First-principles data

VWB4 (Pmmm) (1 + 1 superlattice) was studied in PET-MAD-S 1.6 (machine-learned potential), where its volume equals 8 A^3/atom.
Within PET-MAD-S 1.6 (machine-learned potential), Sr3MgSe2S2 (#99) (4 + 4 superlattice) is found to have a volume of 27 A^3/atom.
Within HSE06+D3, Al2SeSBrCl (#6) (2 + 2 superlattice) is found to have a volume of 26 A^3/atom.
Cd4MgHgSe4Te2 (#25) (1 + 1 superlattice) was studied in PET-MAD-S 1.6 (machine-learned potential), where its volume equals 31 A^3/atom.